Computed values

Ir (Fm-3m, no. 225), freestanding 1.78 nm thick membrane with (111) surface orientation, made, 8 monolayers, 300 K, transport along [1-21]; r2SCAN (remark: not checked against measurements); ballistic conductance per width (Fermi level shifted by -0.2 eV) 41.0 G₀/nm; ballistic conductance per width (Fermi level shifted by -0.1 eV) 39.9 G₀/nm; ballistic conductance per width (Fermi level shifted by +0.1 eV) 37.5 G₀/nm; ballistic conductance per width (Fermi level shifted by +0.2 eV) 36.5 G₀/nm
diamond cubic Si (Fd-3m), Te on Si's site next to a vacancy of Si, charge -1, spin 1/2, about Cs symmetry; r2SCAN on HSE06 geometries; net spin on all the Si atoms 0.99 electrons; net spin on all the Te atoms 0.01 electrons